Computed values

r2SCAN on r2SCAN+rVV10 geometries gives one Kr atom in amorphous Si3N4 (at one cell's bottleneck, in a ring of 7 Si and 7 N atoms, centred 1.59 Å from the nearest atom of the undisturbed glass, closest contact Kr to N 2.48 Å) (remark: not checked against measurements; a learned potential made the glass; bonds of the glass change) a permeation energy barrier ΔE_perm (top of the easiest pathway through the glass, with the free gas as zero) of 10.02 eV and an activation energy for diffusion, from the most stable site to the top of the easiest path through the glass of 7.76 eV.